Calculated properties

With r2SCAN+rVV10, we obtain for wurtzite GaN doped with 41.7% Sc on the cation sites ((0001) film at 0% biaxial strain, one quasi-random Ga28Sc20N48 cell) (remark: not checked against measurements) a lattice constant a of 3.333 Å and a lattice constant c of 5.182 Å.
Experiment gives InP (cubic, F-43m) at ambient pressure a = 5.86 Å. With RPBE, we obtain for cubic InP [F$\bar{4}$3m] (under a constant hydrostatic pressure of 4 GPa) a lattice constant a of 5.891 Å.
Calculations on sphalerite-structure AlN:Sc (50 at.% of cations) (stress-free, one quasi-random Al24Sc24N48 cell) with r2SCAN+rVV10 yield a lattice constant a of 4.614 Å.
With LDA, we obtain for a cell of 16 MgO formula units in the NaCl structure with 2 Be substituting for Mg (one quasi-random cell, (111) film at +2% biaxial strain, space group P1, pseudocubic axes a ≤ b ≤ c) (remark: not checked against measurements) a lattice constant a of 4.179 Å, a lattice constant b of 4.180 Å, a lattice constant c of 4.198 Å, a volume per formula unit of 18.32 Å³ and a largest deviation of a cell angle from 90° of 1.6 degrees.
Calculations on L12 NbRu3 [Pm-3m] with RPBE yield a lattice constant a of 3.9135 Å.
With LDA, we obtain for a rutile cell of 8 TiO$_{2}$ formula units with 2 Ti replaced with Gd and 1 O atom removed (lowest arrangement found, stress-free, space group C2, the ideal rutile cell's axes a ≤ b) (remark: not checked against measurements) a lattice constant a of 4.718 Å, a lattice constant b of 4.718 Å, a lattice constant c of 3.121 Å, a volume per formula unit of 34.51 Å³ and a largest deviation of a cell angle from 90° of 6.7 degrees.
Calculations on As-doped wurtzite AlN (8.33% anion substitution) (stress-free, Al48N44As4 cell) with r²SCAN (remark: not checked against measurements) yield a lattice constant a of 3.180 Å and a lattice constant c of 5.089 Å.
Calculations on (Sr, Ti)-codoped w-AlN with Sr on 4.17% and Ti on 4.17% of cation sites (stress-free, one quasi-random Al44Sr2Ti2N48 cell) with LDA (remark: not checked against measurements) yield a lattice constant a of 3.132 Å and a lattice constant c of 4.981 Å.